Computed values

Compound  Space group  System  Method  Remark  Result  expt.
alpha-La2W2O9  -  -  LDA  doubtful: it includes the strain energy of another functional's geometry  formation enthalpy -3.15 eV/atom  formation enthalpy -3707 kJ/mol
YB4  P4/mbm  Lu substituting for Y, 1 in 8  r²SCAN+SOC  -  DOS near EF (about ±0.4 eV) 0.110 states/eV per atom  -
Fe11Si  Cmmm  (010) surface, 17.7 Å film  GGA-PBEsol  -  avg. NN distance rNN 2.391 Å; film thickness t from the outermost nuclear positions 15.76 Å; minimum interatomic distance 2.337 Å  -
CoPdSn2  P-3m1  (10-10) surface, 3.4 Å film  r²SCAN  -  net magnetic moment μ 0.44 μ_B/atom  -